First-principles data

DFT-HSE06 run on In3AlSb3As (Pmm2) finished: formation enthalpy = -0.26 eV atom⁻¹
PET-OMAD-S (machine-learned potential) run on BaIrZn₃ (I4mm) (remark: doubtful: it relaxed to a cell whose proportions differ from the given one's by over 8%) finished: formation enthalpy = -0.15 eV atom⁻¹
DFT-r2SCAN run on Mo₄GeSn₃ (P-6m2) finished: formation enthalpy = 0.32 eV atom⁻¹
DFT-r2SCAN run on CaAl₂O₄ (monocalcium aluminate) (P6₃22) finished: formation enthalpy = -3.19 eV atom⁻¹ [measured: CaAl2O4 (P21/c): formation enthalpy = -2326.3 kJ/mol, or -3.4444 eV/atom (298.15 K)]
OFR2 run on L12 VIr₃ finished: formation enthalpy = -0.51 eV atom⁻¹
BLYP run on InSb₂Te (P-1) (remark: doubtful: it includes the strain energy of another functional's geometry) finished: formation enthalpy = 0.01 eV atom⁻¹
N12 run on TiRh₂ (P6₃/mmc) finished: formation enthalpy = -0.67 eV atom⁻¹
PET-OMAD-S+D3(BJ) (machine-learned potential) run on BeHg₄Se₅ (I-4) finished: formation enthalpy = -0.25 eV atom⁻¹
DFT-PBEsol run on Hf₃SnO₈ (P-43m) finished: formation enthalpy = -3.06 eV atom⁻¹
PET-MAD-S 1.6 (machine-learned potential) run on CaGa₂SiN₄ (I-42m) finished: formation enthalpy = -0.96 eV atom⁻¹
DFT-HSE06 run on Hf₄C₃N (Pm-3m) finished: formation enthalpy = -1.31 eV atom⁻¹
DFT-r2SCAN run on Mo₂SnPbO₈ (P2₁) finished: formation enthalpy = -1.92 eV atom⁻¹
DFT-HSE06 run on Cs₂RuClBr₅ (I4mm) finished: formation enthalpy = -1.26 eV atom⁻¹
RPA@r2SCAN run on NbWHfC₃ (P3m1) finished: formation enthalpy = 0.07 eV atom⁻¹
PET-MAD-S 1.6 (machine-learned potential) run on SnSi₄Ge₂C (Pm) finished: formation enthalpy = 0.29 eV atom⁻¹
DFT-HSE06 run on MoNi (Pmma) finished: formation enthalpy = 0.12 eV atom⁻¹
DFT (LDA) run on AlNbO₄ (aluminum niobate) (Cmmm) finished: formation enthalpy = -3.22 eV atom⁻¹
DFT-HSE06 run on Mg2YIr2 (I4/mmm) finished: formation enthalpy = -0.47 eV atom⁻¹
DFT-r2SCAN run on KAgPbF₆ (P312) finished: formation enthalpy = -2.16 eV atom⁻¹
PET-MAD-S 1.6+D3(BJ) (machine-learned potential) run on BeHgS₂ (P-4m2) finished: formation enthalpy = -0.72 eV atom⁻¹
vdW-DF3-opt1 run on Au₂CdSnS₃Se (Cm) finished: formation enthalpy = -0.26 eV atom⁻¹
MS2 run on Li₂AgAsS₄ (I-42m) (remark: doubtful: it includes the strain energy of another functional's geometry) finished: formation enthalpy = -0.64 eV atom⁻¹
DFT-HSE06 run on IrRh₂ (Immm) (remark: doubtful: it includes the strain energy of another functional's geometry) finished: formation enthalpy = -0.02 eV atom⁻¹
DFT-PBEsol run on GaAl₅NAs₅ (P3m1) finished: formation enthalpy = -0.37 eV atom⁻¹